Computed values

rhombohedral LiInO2 in R-3m was studied in r2SCAN, where its conduction-band effective mass equals 0.36 m₀.

FrRbK2OI2 in I4mm was studied in r2SCAN+D3(BJ), where its conduction-band effective mass equals 0.34 m₀.

rhombohedral SrGeCl in R-3m was studied in HSE06, where its conduction-band effective mass equals 0.09 m₀.

Ba4Pd4TeSe3 in Imm2 was studied in HSE06, where its conduction-band effective mass equals 0.10 m₀.

Within PBEsol, rhombohedral Ba2MgAlBO6 in R3m is found to have a conduction-band effective mass of 0.47 m₀.

CdHe2SnF6 in Fm-3m was studied in HSE06, where its conduction-band effective mass equals 0.48 m₀.

Within r2SCAN, monoclinic Mg2ZrS3O in Cm (remark: doubtful) is found to have a conduction-band effective mass of 2.47 m₀.

Within PBEsol+U, tetragonal CuZn2AlTe4 in I-42m is found to have a conduction-band effective mass of 0.11 m₀.

Within r2SCAN, monoclinic Na5BiF8 in C2/m (remark: doubtful) is found to have a conduction-band effective mass of 1.20 m₀.

rhombohedral In3Al2PAs4 in R3m was studied in mTASK, where its conduction-band effective mass equals 0.11 m₀.

Within LDA, Zn4AsPN6 in Cm is found to have a conduction-band effective mass of 0.29 m₀.

Zn2InGa3O8 in R-3m was studied in r2SCAN, where its conduction-band effective mass equals 0.25 m₀.

Within r2SCAN, rhombohedral Ba2AgP in R3m is found to have a conduction-band effective mass of 0.42 m₀.

Within PBEsol, tetragonal Nb4Ir4Ga2BiSb in I-4 (remark: doubtful) is found to have a conduction-band effective mass of 0.24 m₀.

Within HSE06+D3(BJ), trigonal Hf2ZrS4Se2 in P3m1 is found to have a conduction-band effective mass of 0.54 m₀.

Within mBJ, orthorhombic Rb2Li4PSb in Pmm2 is found to have a conduction-band effective mass of 0.35 m₀.